Simulation summary

- Nd2ONBr in P3m1: r2SCAN conduction-band effective mass parallel to the ab plane 0.39 m0, conduction-band effective mass along c 0.93 m0
- K2InTiCl6 in P-1, #2: r2SCAN+U+rVV10 m_e* (16° from [11−1]) 2.3 m0, m_e* (12° from [1−11]) 5.8 m0, m_e* (10° from [1−1−1]) 7.0 m0
- K6Pb2O5 in P-1: r2SCAN electron effective mass in a direction tilted 4 degrees from the a axis 0.67 m0, electron effective mass at 17° from the c axis 2.3 m0, effective electron mass at 17° to the b* axis 3.1 m0
- NdErO2(CN2) in P3m1, #156: r2SCAN conduction-band effective mass parallel to the ab plane 0.67 m0, conduction-band effective mass along c 1.3 m0
- C14H24Ag2F4O4S4 in P-1, #2: r2SCAN+rVV10 electron effective mass at 11° from the c axis 4.1 m0, m_e* (13° from a*) 13 m0, effective electron mass at 10° to the b* axis 25 m0
- MgCrP2O7 in P2_1/c, #14: r2SCAN+U m_e*[010] 6.4 m0
- FeGeOTe in P2_12_12_1, #19: r2SCAN conduction-band effective mass along c 0.12 m0, m_e*[010] 0.24 m0, a-axis electron effective mass 0.70 m0
- ScPaTiO6 in P-31c, #163: r2SCAN conduction-band effective mass parallel to the ab plane 3.3 m0, conduction-band effective mass along c 3.0 m0
- Cs2LaNpS4 in P-3m1, #164: r2SCAN+rVV10 conduction-band effective mass parallel to the ab plane 0.50 m0, conduction-band effective mass along c 0.62 m0
- chalcopyrite zinc germanium phosphide in I-42d, #122: r2SCAN conduction-band effective mass parallel to the ab plane 0.48 m0, conduction-band effective mass along c 0.32 m0
- BaPrSn2S6 in Pmc2_1, #26: r2SCAN a-axis electron effective mass 0.24 m0, conduction-band effective mass along c 0.38 m0, m_e*[010] 0.38 m0
- C6H16ClN in P31c, #159: r2SCAN+rVV10 conduction-band effective mass parallel to the ab plane 4.6 m0, conduction-band effective mass along c 2.8 m0
- C15H14N2OS2 in P-1, #2: r2SCAN+rVV10 a-axis electron effective mass 3.4 m0, effective electron mass along a direction 5° from [010] 42 m0
- In2SnGeBr6 in P4mm: r2SCAN+rVV10 conduction-band effective mass parallel to the ab plane 0.19 m0, conduction-band effective mass along c 0.83 m0
- RbTlH2Cl4 in I422, #97: r2SCAN+rVV10 conduction-band effective mass parallel to the ab plane 0.65 m0, conduction-band effective mass along c 0.59 m0
- MoO(OH) in P21/m: r2SCAN+U+rVV10 m_e*[010] 0.68 m0, electron m* at 6° relative to the a–b plane normal 2.7 m0, electron effective mass in a direction tilted 6 degrees from the a axis 7.1 m0
- Sr2PtHfO6 in C2/m: r2SCAN electron effective mass perpendicular to the bc plane 0.34 m0, conduction-band effective mass along c 0.80 m0, m_e*[010] 0.82 m0
- ordered AgI0.25Cl0.75 in I-42m, #121: r2SCAN+rVV10 conduction-band effective mass parallel to the ab plane 0.29 m0, conduction-band effective mass along c 0.28 m0
- C18H8Cl4O2 in C2/c, #15: r2SCAN+rVV10 m_e*[010] 2.5 m0, m_e* (3° from [10−1]) 2.7 m0, m_e* (9° from [101]) 3.5 m0
- CuZn3W4O16 in P2: r2SCAN a-axis electron effective mass 1.8 m0, conduction-band effective mass normal to the (001) plane 9.8 m0, m_e*[010] 19 m0
- Rb2K3NaBr6 in C2/m, #12: r2SCAN+rVV10 m_e*[010] 0.39 m0, conduction-band effective mass normal to that direction 0.38 m0
- Ca6N3I2Cl in P-3m1: r2SCAN conduction-band effective mass parallel to the ab plane 0.59 m0, conduction-band effective mass along c 0.74 m0
- KBeScS3 in Cmcm, #63: r2SCAN a-axis electron effective mass 0.40 m0, conduction-band effective mass along c 1.5 m0, m_e*[010] 2.6 m0
- C11H12N4 in C2/c, #15: r2SCAN+rVV10 electron m* at 2° relative to the a–b plane normal 4.4 m0, m_e*[010] 5.2 m0, electron effective mass in a direction tilted 2 degrees from the a axis 37 m0
- LiMoO2 in R-3m: r2SCAN+U conduction-band effective mass parallel to the ab plane 1.9 m0, conduction-band effective mass along c 5.3 m0
- KHgAsO4 in I-4: r2SCAN conduction-band effective mass parallel to the ab plane 0.57 m0, conduction-band effective mass along c 0.54 m0
- CoMnGaO4 in P4_122, #91: r2SCAN+U conduction-band effective mass parallel to the ab plane 1.3 m0
- FrMnCmSe3 in Cmcm, #63: r2SCAN+rVV10 conduction-band effective mass along c 2.1 m0, a-axis electron effective mass 3.3 m0, m_e*[010] 26 m0
- TlBi3O4I2 in Amm2: r2SCAN a-axis electron effective mass 0.26 m0, m_e*[010] 0.26 m0, conduction-band effective mass along c 1.3 m0
- C10H12ClN3O in P-1, #2: r2SCAN+rVV10 electron effective mass at 8° from the c axis 3.9 m0, effective electron mass along a direction 13° from [010] 6.7 m0, m_e* (11° from a*) 22 m0
- Sr3(BO3)P in P63/mmc: r2SCAN conduction-band effective mass parallel to the ab plane 0.34 m0, conduction-band effective mass along c 0.51 m0
- Ba2ScGaS5 in Cmc2_1, #36: r2SCAN+rVV10 a-axis electron effective mass 0.33 m0, conduction-band effective mass along c 0.75 m0, m_e*[010] 1.9 m0